First-principles data

| Compound | Symmetry | Functional | Calculated E_gap [eV] |
|---|---|---|---|
| cesium plutonium tin iodide (CsPuSnI₆) | P312, #149 | HSE06 | 2.4 |
| yttrium indium carbide (Y₃InC₃) | Pmma, #51 | HSE06 | 0.0 |
| CaNi5Si3 | Cmcm | HSE06 | 0.0 |
| Br₆CrH₂ | C2/c, #15 | HSE06 | 1.6 |
| Cl₅Np₂O₂ | Cmmm, #65 | HSE06 | 0.0 |
| C₉H₁₀ClNO | P1̄, #2 | HSE06 | 2.8 |
| silver hafnium fluoride (AgHfF₆) | Fm3̄m, #225 | HSE06 | 2.3 |
| AsSbSr | Cm, #8 | HSE06 | 0.0 |